Calculated properties

Crystal & Symmetry & System & Functional & Result & experimental value \\
\hline
orthorhombic TmWB$_4$ & Pbam, orthorhombic & - & Meep, on r2SCAN with the gap of HSE06 & extinction ratio of the wire-grid polarizer at 248 nm 40.0 dB; transmittance of the wire-grid polarizer at 248 nm 42 % & - \\
manganese aluminate spinel & - & - & r2SCAN+U & mean linear CTE at 300 K (r2SCAN+U, full QHA) 5.8 ×10⁻⁶ K⁻¹; proportion of the positive part of the thermal expansion coefficient α at 300 K cancelled by phonons with Grüneisen parameter γ < 0, from r2SCAN with a Hubbard U correction 4 % & linear thermal expansion coefficient = 7.18 10⁻⁶/K (spinel) \\
orthorhombic AgCrVO$_3$F$_3$ & Pnma, orthorhombic & - & r2SCAN+U & average volume per atom 12.6 Å3/atom & - \\
SrCaCo2N2 & P4/mmm & temperature: 300 & r²SCAN & relative weight of four-phonon processes in the scattering of heat-conducting phonons at 300 K (r2SCAN Boltzmann transport) 12.9 %; Λ$_{50}$ at 300 K (phonon BTE, r2SCAN) 31.2 nm & - \\